We ran LDA on NiSc4N3 (P4mm, #99) and found that its E_form is -1.82 eV atom⁻¹.
We ran r2SCAN+rVV10 on CsPrCdS3 (Cmcm, #63) and found that its E_form is -1.67 eV atom⁻¹.